Q: What does PBEsol give for Fe9Se10 (P-1, No. 2) (remark: doubtful)?
A: The heat of formation is -0.15 eV/atom.

Task: estimate the MACE-MPA-0 (machine-learned potential) result for rubidium azide (RbN3) (R-3m, No. 166).
Answer: heat of formation -0.20 eV/atom
In experiments on RbN3 (I4/mcm), the formation enthalpy is -0.42 kJ/mol (298 K).

Q: What does PBEsol give for MgGd3O (R-3m, No. 166)?
A: The heat of formation is -1.24 eV/atom.

Task: estimate the LDA result for Ir8Ag (I4/mmm, No. 139) (remark: doubtful: it includes the strain energy of another functional's geometry).
Answer: heat of formation 0.41 eV/atom

Task: estimate the PBEsol result for ordered CdS0.2Te0.8 (R-3m, No. 166).
Answer: heat of formation -0.28 eV/atom

Q: What does LDA give for Ga2AlN3 (Cm) (Cm order with 50% unlike pairs)?
A: The heat of formation is -1.13 eV/atom.

Task: estimate the PET-OMat-S (machine-learned potential) result for Ga2AlTe4 (P1).
Answer: heat of formation -0.31 eV/atom

Q: What does LDA give for hafnium ditelluride (HfTe2) (P63/mmc, No. 194)?
A: The heat of formation is -0.67 eV/atom.

Task: estimate the vdW-DF-cx result for NaSnTe2 (I4/mcm, No. 140).
Answer: heat of formation -0.50 eV/atom

Task: estimate the OFR2 result for Ni5Sn (C2/m, No. 12) (remark: doubtful: it includes the strain energy of another functional's geometry).
Answer: heat of formation -0.07 eV/atom

Q: What does RPA@r2SCAN give for Ti2Ni3Rh3 (R-3m, No. 166)?
A: The heat of formation is -0.53 eV/atom.

Task: estimate the PBEsol result for Hg4BeSe2Te3 (R3m, No. 160).
Answer: heat of formation -0.13 eV/atom

Q: What does HSE06 give for SrCaSnO4 (Cmcm, No. 63)?
A: The heat of formation is -2.44 eV/atom.

Task: estimate the r2SCAN result for PbCu3Te2Se2 (Fmm2, No. 42).
Answer: heat of formation -0.20 eV/atom

Q: What does PBEsol give for YWP3 (Cmcm)?
A: The heat of formation is -0.29 eV/atom.

Q: What does r2SCAN give for ordered Mg0.5Zn0.5O (C2/m, No. 12) (remark: doubtful: it includes the strain energy of another functional's geometry)?
A: The heat of formation is -2.30 eV/atom.

Task: estimate the PBEsol result for GeSi8C (R3m, No. 160).
Answer: heat of formation 0.20 eV/atom

Task: estimate the HSE06 result for Fe4IrCoSi2 (P-4m2, No. 115) (remark: doubtful: it includes the strain energy of another functional's geometry).
Answer: heat of formation -0.34 eV/atom

Q: What does SG4 give for Sr2Zn2GeSn (P-6m2)?
A: The heat of formation is -0.51 eV/atom.

Task: estimate the PBEsol+D3 result for BaBi2Al2O7 (R32, No. 155) (remark: doubtful: it includes the strain energy of another functional's geometry).
Answer: heat of formation -2.27 eV/atom

Q: What does LAK give for TaZr4W5 (P4/mmm, No. 123) (remark: doubtful: it includes the strain energy of another functional's geometry)?
A: The heat of formation is 0.33 eV/atom.

Task: estimate the r2SCAN result for Al2Hf2O7 (C2/m, No. 12).
Answer: heat of formation -3.31 eV/atom

Task: estimate the WC result for Hf3W (Immm, No. 71) (remark: doubtful: it includes the strain energy of another functional's geometry).
Answer: heat of formation 0.08 eV/atom

Task: estimate the vdW-DF-C09 result for SbBPAs (R3m, No. 160).
Answer: heat of formation -0.01 eV/atom

Q: What does PBEsol+D3(BJ) give for post-perovskite zinc metagermanate (remark: doubtful: it includes the strain energy of another functional's geometry)?
A: The heat of formation is -1.56 eV/atom.

Task: estimate the r2SCAN result for Rb2TlAs (Amm2).
Answer: heat of formation -0.41 eV/atom

Task: estimate the MS-B86bl result for NiPdSi (P4/nmm).
Answer: heat of formation -0.48 eV/atom

Task: estimate the LAK result for Ge9Si2C (P3m1) (remark: doubtful: it includes the strain energy of another functional's geometry).
Answer: heat of formation 0.28 eV/atom

Task: estimate the r2SCAN+D3(BJ) result for Zr5S2Se4Te4 (P3m1).
Answer: heat of formation -1.42 eV/atom

Q: What does MACE-MPA-0 (machine-learned potential) give for Pb5SnSTeSe4 (Cm)?
A: The heat of formation is -0.51 eV/atom.

Q: What does optB88-vdW give for ordered LuTa0.5Nb0.5O4 (P2, No. 3) (remark: doubtful: it includes the strain energy of another functional's geometry)?
A: The heat of formation is -3.46 eV/atom.

Task: estimate the PET-OMat-S (machine-learned potential) result for ordered Hf0.8Zr0.2Ni (P4/mmm, No. 123).
Answer: heat of formation -0.41 eV/atom